Calculated properties

In, (0001) film, about 14 Å thick, with Cu for the outermost In; LDA; electron work function: 4.43 eV
mitrofanovite Pt3Te4 (R-3m), (10-11) surface, 10.3 Å film; PBE; electron work function: 4.83 eV
W4GaS8 (F-43m), (001) surface, 14.7 Å film; PBEsol; electron work function: 4.64 eV
CoFe (P$\bar{6}$m2, #187), (11$\bar{2}$0) face, 7.4 Å film; r2SCAN (remark: doubtful); electron work function: 4.53 eV
BaSi$_2$ (P6/mmm, #191), (11$\bar{2}$0) face, 12.3 Å film; r2SCAN+SOC; electron work function: 3.01 eV
NiZnSn$_2$ (P$\bar{3}$m1, #164), (11$\bar{2}$0) face, 8.3 Å film; PBEsol; electron work function: 4.53 eV
Au$_2$Ni$_3$Sn$_2$ (C2/m, #12), (001) face, 15.1 Å film; PBEsol; electron work function: 4.45 eV
hcp Cd, (0001) face, 15.9 Å film; PBEsol; electron work function: 4.03 eV [measured: Cd (hexagonal close-packed, P63/mmc): work function = 4.07 eV (photoelectric)]